USb₂O₆ [C2/m], T = 600 K / r2SCAN+rVV10 / lattice heat conductivity: 2.8 W/(m K) / isotopically pure κ_ph: 2.8 W/(m K) / lattice contribution to the thermal conductivity with 100 nm grains: 2.3 W/(m K) / phonon thermal diffusivity: 1.0 mm²/s / isochoric heat capacity Cv: 2.63 MJ/(m³ K) / anharmonic phonon linewidth as a percentage of phonon frequency (weighted by heat capacity): 6.4
CuScTe₂ [R3m], T = 300 K / r2SCAN+rVV10 / lattice heat conductivity: 4.8 W/(m K) / isotopically pure κ_ph: 4.8 W/(m K) / lattice contribution to the thermal conductivity with 100 nm grains: 2.9 W/(m K) / phonon thermal diffusivity: 3.1 mm²/s / isochoric heat capacity Cv: 1.53 MJ/(m³ K) / anharmonic phonon linewidth as a percentage of phonon frequency (weighted by heat capacity): 2.0
MgFe(SeO₄)₂ [I4̄m2] / r2SCAN+U / highest lattice vibrational frequency: 963 cm⁻¹ / highest Γ-point LO phonon wavenumber: 957 cm⁻¹ / mean phonon frequency: 386 cm⁻¹ / Debye characteristic temperature from the first moment of the phonon spectrum: 741 K / largest phonon DOS gap: 320 cm⁻¹ / zero-point energy: 71.8 meV per atom
Bi2Ge3Te6 [R3m] / r2SCAN+rVV10 / first moment of the normalized bismuth partial phonon density of states: 70 cm⁻¹ / first moment of the normalized germanium partial phonon density of states: 118 cm⁻¹ / first moment of the normalized tellurium partial phonon density of states: 92 cm⁻¹
Sr₃GeS₄ [Pmn2₁], conduction electrons / r2SCAN with spin–orbit coupling / maximum PF/τ at 300 K: 9.3 ×10¹⁰ W/(m K² s) / maximum PF/τ at 600 K: 27 ×10¹⁰ W/(m K² s) / maximum PF/τ at 900 K: 52 ×10¹⁰ W/(m K² s)
Ca₂V₂O₇ (calcium pyrovanadate) [C2/m] / r²SCAN / mean atomic volume: 14.7 Å³ per atom
YZnSn [P6₃/mmc], conduction electrons / r2SCAN with spin–orbit coupling (remark: The undoped crystal's own electrons and holes change the coefficient by 10 μV/K or more up to 10²¹ per cm³ at 300 K, up to 10²¹ at 600 K and up to 10²¹ at 900 K, and the second set's often at heavier doping and lower temperature too. Those values hang on the overlap, and on giving electrons and holes the same relaxation time. r2SCAN can close a real gap. HSE06 gives these bands no gap) / S (300 K, doping 1e+18 cm⁻³): -14 uV/K / S (300 K, doping 1e+19 cm⁻³): -14 uV/K / S (300 K, doping 1e+20 cm⁻³): -14 uV/K / S (300 K, doping 1e+21 cm⁻³): -10 uV/K
GaAsO₄ (gallium arsenate) [C222₁] / r²SCAN / F_vib(50 K): 78 meV per atom / F_vib(100 K): 75 meV per atom / F_vib(200 K): 65 meV per atom / F_vib(298 K): 48 meV per atom / F_vib(600 K): -39 meV per atom / F_vib(1000 K): -207 meV per atom
CaBe2As2 [P-3m1] / r²SCAN / ε_inf: 9.11 / ionic dielectric constant: 5.50 / refractive index: 3.02 / Δn: 0.094 / reflectance R (hν < E_g): 0.252 / electronic polarisability: 15.4 Å³ per formula unit
Ba₃Te₂Se [P3̄m1], valence-band holes / r2SCAN with spin–orbit coupling / S (900 K, doping 1e+18 cm⁻³): 653 uV/K / S (900 K, doping 1e+19 cm⁻³): 456 uV/K / S (900 K, doping 1e+20 cm⁻³): 267 uV/K / S (900 K, doping 1e+21 cm⁻³): 120 uV/K
Ag2HgGeTe4 [I-42m] / r2SCAN+rVV10 / calculated band gap: 0.00 eV
bronze-phase titanium dioxide, valence-band holes / HSE06 with spin–orbit coupling (remark: The holes are so heavy that they may hop rather than move in bands, which the calculation assumes) / S (900 K, doping 1e+18 cm⁻³): 878 uV/K / S (900 K, doping 1e+19 cm⁻³): 680 uV/K / S (900 K, doping 1e+20 cm⁻³): 482 uV/K / S (900 K, doping 1e+21 cm⁻³): 284 uV/K